DFT results

Q: What does DFT (PBEsol) give for rutile TiO2 with 2 Al for Ti and 1 O vacancy in 16 formula units (lowest arrangement found, (101) film clamped to the lattice of IrO2, space group P1, the ideal rutile cell's axes) (remark: the same calculation in PBEsol on the r2SCAN+rVV10 structure missed its lab check; the rutile cell can't hold a distortion that may lower it; functionals give different space groups; for one orientation of the dopants)?
A: The electronic dielectric constant along a is 6.33, the relative permittivity at optical frequencies for E ∥ b is 6.13 and the high-frequency dielectric constant along c is 7.63.

Q: What does DD-PBE0 on r²SCAN geometries give for a single Cu interstitial in a-C:H with 36% H content (charge +1, Fermi level at mid-gap, mean over cells' lowest sites) (remark: not checked against measurements; the glass is a bond-switching model; the glass settled further in some cells)?
A: The E_sol (ref. free Cu atom) is -1.02 eV.

Task: estimate the r2SCAN meta-GGA result for wurtzite ZnO containing 8.33 at.% calcium relative to total cations ((0001) film at +1% biaxial strain, one quasi-random Zn44Ca4O48 cell, single domain) (remark: not checked against measurements).
Answer: elastic constant C11 195 GPa, elastic constant C12 120 GPa, elastic constant C13 106 GPa, elastic constant C33 167 GPa and elastic constant C44 40 GPa

Task: estimate the scalar-relativistic r²SCAN result for a single gas-phase pair of neutral K and I atoms (lowest electronic state found).
Answer: E_HOMO at R = 1.2 Å -3.00 eV, E_HOMO at R = 1.3 Å -2.55 eV, E_HOMO at R = 1.4 Å -3.20 eV, E_HOMO at R = 1.5 Å -3.25 eV, E_HOMO at R = 1.6 Å -3.24 eV and E_HOMO at R = 1.8 Å -3.35 eV

Q: What does r²SCAN+rVV10//rev-vdW-DF2 give for CH3CO adsorbed on Al-terminated RuAl(100) (remark: the same calculation in rev-vdW-DF2 missed its lab check)?
A: The formation energy relative to CH4(g), H2O(g) and H2(g) is 1.82 eV.

Q: What does transition-state theory on r²SCAN+rVV10 give for the reaction OH* + AcOH → OAc* + H2O (AcOH = acetic acid) on amorphous SiO2 with 4.1 OH per nm² (1.45 nm² cell, gas at 10 Pa) (remark: this method missed its lab check on sticking probabilities; one patch of a glass that a learned potential made; the slab has a lower form)?
A: The log10(net TOF / s⁻¹) at 150 °C, without competing reactions is -0.9, the log10(net TOF / s⁻¹) at 250 °C, without competing reactions is -1.0, the log10(net TOF / s⁻¹) at 350 °C, without competing reactions is -1.0 and the log10(net TOF / s⁻¹) at 450 °C, without competing reactions is -1.0.

Task: estimate the r²SCAN+rVV10 result for one Rh atom on a perfect, vacancy-free 1T-TiS2 ML sheet (freestanding) (where it lands).
Answer: net Bader charge of Rh 0.12 e, nearest-neighbor Rh–S distance 2.22 Å and nearest-neighbor Rh–Ti distance 2.76 Å

Q: What does DFT (PBEsol) give for a 4-atom Au cluster on the hydroxylated α-Al2O3(0001) surface (bridging OH density 15.3 nm⁻²) (lowest form found, unreacted with the surface) (remark: the same calculation in r2SCAN+rVV10 missed its lab check; may include a change of the surface itself)?
A: The ΔE for detaching one adatom to infinite separation on the surface is 2.51 eV.

Task: estimate the ωB97M-V//r²SCAN+rVV10 result for the reaction Ga* + 3 F* + Al(CH3)3(g) → GaF2(CH3)(g) + AlF(CH3)2(g) at the added Ga atom (originally bonded to 6 F) on GaF3(01-12) with one added GaF3 unit (2.01 nm² cell) (remark: r2SCAN+rVV10 missed its lab check on which materials etch).
Answer: ΔE_rxn per atom removed (overall reaction) 1.17 eV

Task: estimate the ωB97M-V without VV10//ωB97X-D3(BJ) result for gaseous Si(OMe)2 (name: dimethoxosilicon).
Answer: permanent dipole moment 1.70 D

Q: What does r²SCAN+rVV10 give for Gd-substituted polar orthorhombic Hf0.5Zr0.5O2 with Gd on 6.25% of cation sites and 1.56% of the O sites vacant to compensate it ((001) film at +1% biaxial strain, one quasi-random Hf15Zr15Gd2O63 cell, single domain, axis 1 the long one and 3 along the polarization as counted from fluorite) (remark: not checked against measurements)?
A: The elastic constant C44 is 84 GPa, the elastic constant C55 is 75 GPa and the elastic constant C66 is 108 GPa.

Task: estimate the ωB97M-V/SMD//B3LYP-D4 result for the aqueous oxidation of the Ge-Ge bond of GeH(GeH3)(SiH3)-GeH3 (a cluster model of SiGe) by HO2⁻ (3 further explicit waters, etchant at 1 mol/L, one-step oxidation) (remark: this method missed its lab check; the change with temperature is unreliable; probably too high, as this functional overestimates saddles with a long O-O bond; ωB97M-V's barriers for Ge and SiGe are far above those from measured etch rates).
Answer: Gibbs free energy barrier at 80 °C (largest rise from the reactants or any preceding minimum) 132.2 kJ mol⁻¹ and log10 of the pseudo-first-order Eyring rate constant per bond in s⁻¹ at 80 °C and 1 mol/L etchant -6.7

Q: What does DFT (PBEsol) give for Ca-Si co-doped h-BN-like AlN (25% Ca, 25% Si of cation sites), constrained to be planar (stress-free, one quasi-random Al24Ca12Si12N48 cell) (remark: not checked against measurements)?
A: The unit-cell edge length a is 3.428 Å and the unit-cell dimension along the c axis is 4.378 Å.

Task: estimate the r²SCAN on RPBE geometries result for Fe-site Mn impurity at the screw dislocation (b = 1/2⟨111⟩) in Fe (space group Im-3m, No. 229) (Burgers vector 1/2⟨111⟩, line along ⟨111⟩, one defect per 7.4 Å of line) (remark: this method missed its lab check; relaxed with another moment than this method's; the guest's moment changes sign between sites or methods; functionals differ widely in iron).
Answer: binding energy to the dislocation (positive = attractive) 0.02 eV

Task: estimate the rev-vdW-DF2 result for loss of one H atom from adsorbed CH3CH2CH2C to the surface, forming CH3CH2CHC* and H*, on Si-terminated TiSi2 (C54) (111) (remark: this method missed its lab check).
Answer: activation energy (E_a) relative to the adsorbed reactant state 0.68 eV

Q: What does RPBE//rev-vdW-DF2 give for the reaction Rh(acac)(cod)(g) + 11 NH3(g) → Rh(s) + 11 HCN(g) + 2 CO(g) + 41/2 H2(g) (acac: acetylacetonate, cod: 1,5-cyclooctadiene) (remark: this method missed its lab check, putting depositions too far uphill)?
A: The E_elec(products) − E_elec(reactants) is 24.98 eV, the Gibbs free energy change at 200 °C for gaseous reactants and products each at 1 bar is 6.01 eV, the Gibbs free energy change at 300 °C for gaseous reactants and products each at 1 bar is 3.07 eV and the Gibbs free energy change at 400 °C for gaseous reactants and products each at 1 bar is 0.09 eV.